{"compound": "rhombohedral AuBiS2", "space_group": "#166", "system": "ε_biax = +1.5% in the (0001) plane", "method": "GW (G0W0 from HSE06)", "calculated direct band gap [eV]": 2.228}
{"compound": "rhombohedral Lu2PdZnO6", "space_group": "#148", "method": "r2SCAN", "formation enthalpy [eV/atom]": -2.33}
{"compound": "NaCaHgSb", "space_group": "F-43m", "method": "PET-OMAD-S (machine-learned potential)", "polycrystalline shear modulus in the Voigt-Reuss-Hill approximation [GPa]": 21.14, "VRH-averaged elastic modulus E [GPa]": 52.49, "elastic constant C11 [GPa]": 62.97, "elastic constant C12 [GPa]": 19.27, "elastic constant C44 [GPa]": 20.68, "Poisson's ratio from the Hill-averaged bulk and shear moduli": 0.241}
{"compound": "TaRhPtZn", "space_group": "I-4m2", "method": "BEEF-vdW", "formation enthalpy [eV/atom]": -0.57}
{"compound": "orthorhombic PbCd3Se3Te", "space_group": "#25", "system": "ε_biax = +3% in the (010) plane", "method": "MACE-MPA-0+D3(BJ) (machine-learned potential)", "strain energy [meV/atom]": 7.307, "average in-plane normal stress (+ tensile, − compressive) [GPa]": 1.247}
{"compound": "orthorhombic Hf2ZrAlC4", "space_group": "#47", "method": "PBEsol", "mean density of states in a window of roughly ±0.2 eV centred on EF [states/eV per atom]": 0.391, "polycrystalline shear modulus in the Voigt-Reuss-Hill approximation [GPa]": 131.9, "VRH-averaged elastic modulus E [GPa]": 331.3, "Poisson's ratio from the Hill-averaged bulk and shear moduli": 0.256, "aggregate compressional wave velocity VP [km s⁻¹]": 6.633, "vt (polycrystal) [km s⁻¹]": 3.797}
{"compound": "tetragonal SrLu2S2H4", "space_group": "#139", "system": "+0.5% strain applied along the [100] axis", "method": "r2SCAN", "strain energy [meV/atom]": 0.168, "tension-positive uniaxial stress [GPa]": 0.731}
{"compound": "monoclinic Mg2CdHgSe4", "space_group": "#6", "method": "r2SCAN", "lowest optical phonon frequency at Γ (imaginary shown as negative) [cm⁻¹]": 19.81}